First-principles data

Zr$_{4}$Te$_{8}$F (P3m1)
functional: r²SCAN
ΔE$_{f}$: -1.14 eV atom⁻¹

Mg5InAl9Te20 (I-4)
functional: r2SCAN+rVV10
calculated band gap: 2.37 eV

ScNi$_{5}$ (F-43m)
functional: r²SCAN
total magnetic moment per atom: 0.38 μB per atom

Ti$_{2}$VN$_{3}$ (C2/m)
functional: revTPSS
largest atomic magnetic moment: 0.89 Bohr magnetons
spontaneous magnetization: 0.00 T
spin polarization ratio at the Fermi energy (absolute value): 0.00 %
magnetic energy difference ΔE = E$_{other}$ − E$_{FM}$ (lowest-energy other order): -25 meV per magnetic atom

Sc$_{2}$Nb$_{2}$F$_{13}$ (P1)
functional: r²SCAN
remark: the magnetic order is undecided
largest atomic magnetic moment: 0.93 Bohr magnetons
spontaneous magnetization: 0.00 T
magnetic energy difference ΔE = E$_{other}$ − E$_{FM}$ (lowest-energy other order): -0.7 meV per magnetic atom

Tm2OS2 (P21/c)
functional: G₀W₀@r2SCAN
remark: 4f levels left out
calculated electronic energy gap E$_{g}$ in the G0W0 approximation: 4.24 eV

LaAlS$_{3}$ (Pna2$_{1}$)
functional: r2SCAN+rVV10
total magnetic moment per atom: 0.00 μB per atom

Sm$_{2}$O$_{2}$(CO$_{3}$) (C2/c)
functional: r²SCAN
ΔE$_{f}$: -3.05 eV atom⁻¹

CrVO4-type InPO$_{4}$
functional: an optimally tuned hybrid with spin-orbit coupling
calculated band gap: 6.18 eV
experiment: band gap = 4.5 eV (orthorhombic)

BaCu$_{2}$VO$_{5}$ (P2$_{1}$2$_{1}$2$_{1}$), (210) face, on: cation
functional: r²SCAN
energy change upon CO adsorption on a metal or metalloid ion: -1.45 eV
energy change upon H$_{2}$O adsorption on a metal or metalloid ion: -0.70 eV
adsorption energy difference (CO minus H$_{2}$O) at a metal or metalloid cation site: -0.75 eV

double perovskite Ba2YSbO6 (Fm-3m)
functional: r²SCAN
average volume per atom: 15.0 A^3/atom

Na7O3(OH) (Cmc21)
functional: r2SCAN+rVV10
average volume per atom: 13.3 A^3/atom

Ag$_{4}$ZnGa$_{3}$O$_{8}$ (R-3m)
functional: r²SCAN
total magnetic moment per atom: 0.00 μB per atom

Mg$_{2}$SeF$_{2}$ (I4$_{1}$/amd), (101) face
functional: r²SCAN
specific surface energy: 0.55 J/m²

Zr$_{4}$C$_{3}$S (P6$_{3}$/mmc)
functional: r²SCAN
average volume per atom: 14.3 A^3/atom

Zr$_{3}$PbB$_{5}$ (P-3m1)
functional: r²SCAN
calculated band gap: 0.00 eV

YGe$_{2}$ (Cmcm)
functional: r²SCAN
bulk modulus B$_{0}$: 79 GPa

TbCo2P(010) slab (Pnma, #62), no spin
functional: r²SCAN
work function φ: 3.96 eV

Cd$_{2}$Co(BF$_{4}$)$_{2}$F$_{6}$ (P-3)
functional: r2SCAN+rVV10
ΔE$_{f}$: -2.60 eV atom⁻¹

Al$_{2}$Ti$_{5}$N$_{3}$ (R-3m)
functional: r²SCAN
ΔE$_{f}$: -1.42 eV atom⁻¹

La$_{3}$WO$_{7}$ (P2$_{1}$/m), neutral vacancy on the O sublattice (V$_{\mathrm{O}}$), O-rich
functional: r2SCAN+U
energy of formation: 5.12 eV

Tl$_{2}$GeO$_{3}$ (R-3m), spin-restricted
functional: HSE
ΔE$_{f}$: -1.19 eV atom⁻¹

Na2ZrGe2O7 (P-1)
functional: r2SCAN+rVV10
calculated density: 4.11 g/cc
energy above the convex hull of competing phases: 10 meV atom⁻¹
atomisation energy per atom: 5.44 eV atom⁻¹

Ba$_{2}$(PO$_{4}$)Br (Pbcm)
functional: DD-RSH-CAM
bandgap calculated with the DD-RSH-CAM functional: 7.52 eV